compound & system & functional & remark & result \\
\hline
hydrogenated amorphous silicon carbide (a-SiC:H, 42 at.% H, Si$_{40}$C$_{44}$H$_{60}$ cell) & one Ne atom & PBE0-D3(BJ) on r2SCAN+rVV10 geometries & not checked against measurements; the glass is a bond-switching model & solution energy at the most stable site (relative to the free gas, negative if bound, median of 5 cells) -0.02 eV \\
a-SiN:H with 20 at.% H (Si$_{44}$N$_{62}$H$_{26}$ model) & one CO2 molecule & r2SCAN+rVV10 & not checked against measurements; the glass is a bond-switching model; for the intact gas, which may also react with the glass & solution energy at the most stable site (relative to the free gas, negative if bound, median of 5 cells) -0.24 eV; ZPE-corrected solution energy at the most stable site (relative to the free gas, negative if bound, median of 5 cells) -0.21 eV \\
Si$_{4}$O$_{5}$N$_{2}$ glass & one HCl molecule & rev-vdW-DF2 on r2SCAN+rVV10 geometries & not checked against measurements; a learned potential made the glass; for the intact gas, which may also react with the glass & solution energy at the most stable site (relative to the free gas, negative if bound, median of 5 cells) -0.21 eV \\
a-SiCN:H with 21 at.% H (modeled as Si$_{46}$N$_{32}$C$_{26}$H$_{28}$) & one CH4 molecule & PBE0-D3(BJ) on r2SCAN+rVV10 geometries & not checked against measurements; the glass is a bond-switching model; for the intact gas, which may also react with the glass; in some cells counted from a lower form of the glass & solution energy at the most stable site (relative to the free gas, negative if bound, median of 5 cells) -0.38 eV \\